We ran PBE+D3(BJ) on TiPtS4 (titanium platinum sulfide) (P2/m, monoclinic) and found that its formation energy from the elements is -0.85 eV per atom.
We ran PET-OMat-S (machine-learned potential) on C2 La4 N5 (C2/m, monoclinic) and found that its formation energy from the elements is -1.10 eV per atom.
When HfZr2NbO8 (hafnium zirconium niobium oxide) (Amm2, orthorhombic) is calculated with PBE, the formation energy from the elements is -3.10 eV per atom.
When CsLaTi2Se6 (P-6m2) is calculated with PBE (remark: doubtful: it includes the strain energy of another functional's geometry), the formation energy from the elements is -1.32 eV per atom.
When NbC (P63mc) is calculated with r2SCAN+SOC (remark: doubtful: it includes the strain energy of another functional's geometry), the formation energy from the elements is -0.16 eV per atom. When NbC (Fm-3m) is measured, the formation enthalpy is -33.2 kcal/mol (298 K).
When Ge2ScGaTe5 (P3m1) is calculated with rev-vdW-DF2, the formation energy from the elements is -0.42 eV per atom.
When C3 Ge6 Si1 (R3m, rhombohedral) is calculated with vdW-DF2, the formation energy from the elements is 0.38 eV per atom.
When rutile NbO2 (P42/mnm, tetragonal) is calculated with PBE (remark: doubtful: it includes the strain energy of another functional's geometry), the formation energy from the elements is -2.54 eV per atom. When NbO2 (P42/mnm) is measured, the formation enthalpy is -797 kJ/mol (rutile type).
We ran PBEsol on intermetallic MoGa4 (Immm, orthorhombic) and found that its formation energy from the elements is 0.07 eV per atom.
We ran PET-OMat-S (machine-learned potential) on ordered PbS0.25Se0.5Te0.25 (Pm, monoclinic) (remark: doubtful: it includes the strain energy of another functional's geometry) and found that its formation energy from the elements is -0.50 eV per atom.
We ran rVV10 on NbTiS4 (niobium titanium sulfide) (P-6m2, hexagonal) and found that its formation energy from the elements is -1.23 eV per atom.
When CsAg3S2 (cesium silver sulfide) (C2/m, monoclinic) is calculated with PBEsol+D3(BJ), the formation energy from the elements is -0.55 eV per atom.